compound & system & method & remark & result \\
\hline
Cl-terminated Si0.5Ge0.5(100)-(2×1) (one Cl per dimer atom) & one impact of a neutral 50 eV Ar atom, 0° incidence, targeted 0.1 Å from the highest atom, which is Cl, passing 0.10 Å from Cl 2.0 Å over the top and 0.75 Å from Ge level with the top, 0 K slab, z positive into the surface from the host's highest atom & r2SCAN molecular dynamics & one trajectory, not a mean & lattice kinetic energy of the slab at time 0.8 fs 0.00 eV; lattice kinetic energy of the slab at time 5 fs 0.00 eV; lattice kinetic energy of the slab at time 9.2 fs 0.01 eV; lattice kinetic energy of the slab at time 13.5 fs 0.30 eV; lattice kinetic energy of the slab at time 18.8 fs 10.83 eV; lattice kinetic energy of the slab at time 20 fs 17.96 eV \\
Cl-terminated Si(100)-(2×1) (one Cl per dimer atom) & one impact of a neutral 25 eV Ne atom, incident along the surface normal, on a trajectory passing 1.91 Å from the Si atom 1.2 Å below the top and 0.14 Å from the Si atom 2.5 Å below the top, substrate at 0 K, depth measured down from the topmost host atom, negative above it & r2SCAN molecular dynamics & one trajectory, not a mean & lattice kinetic energy of the slab at time 0.8 fs 0.00 eV; lattice kinetic energy of the slab at time 5 fs 0.00 eV; lattice kinetic energy of the slab at time 9.3 fs 0.00 eV; lattice kinetic energy of the slab at time 13.5 fs 0.01 eV; lattice kinetic energy of the slab at time 17.7 fs 0.01 eV; lattice kinetic energy of the slab at time 21.9 fs 0.02 eV \\
reconstructed a-SiO2 surface with F & one impact of a neutral 35 eV Ar atom, incident along the normal, aimed at a point 0.1 Å from the highest atom, which is F, on a line that passes 0.10 Å from F 0.8 Å above the top and 1.02 Å from Si 0.4 Å below the top, slab at 0 K, depths below the host's highest atom, negative above it & r2SCAN molecular dynamics & the total energy wasn't well conserved; one trajectory, not a mean; a learned potential made the glass & lattice kinetic energy of the slab at time 1 fs 0.00 eV; lattice kinetic energy of the slab at time 6 fs 0.00 eV; lattice kinetic energy of the slab at time 11 fs 0.06 eV; lattice kinetic energy of the slab at time 16.6 fs 3.90 eV; lattice kinetic energy of the slab at time 18 fs 7.07 eV; lattice kinetic energy of the slab at time 30.6 fs 24.07 eV \\